a free-standing (-111) film of 3 cation layers cut from monoclinic (P21/c) Hf0.5Zr0.5O2 (Hf and Zr in alternate planes, with 4 H2O taken up on each face per 44 Å² cell) was studied in one-shot HSE06 on r²SCAN+rVV10 orbitals and geometries (remark: not checked against measurements), where its energy relative to the bulk monoclinic (P21/c) phase and free H2O at 0 K equals -136.4 meV per cation.
Within one-shot HSE06 on r²SCAN+rVV10 orbitals and geometries, an unsupported 2-cation-layer HfO2 (001) slab cleaved from the monoclinic P21/c phase (2 H2O adsorbed on each surface per 26 Å² cell) (remark: not checked against measurements) is found to have an energy relative to the bulk monoclinic (P21/c) phase and free H2O at 0 K of 32.7 meV per cation.
Within r²SCAN+rVV10, a free-standing (100) slab of antipolar orthorhombic (Pbca) ZrO2 with 6 cation layers (top and bottom surfaces each with 1 H2O added per 27 Å², Miller indices of the 10.1 × 5.3 × 5.1 Å cell) (remark: not checked against measurements) is found to have an energy relative to the bulk monoclinic (P21/c) phase and free H2O at 0 K of 289.4 meV per cation and an energy of the crystal that it was cut from relative to the bulk monoclinic (P21/c) phase of 21.0 meV per cation.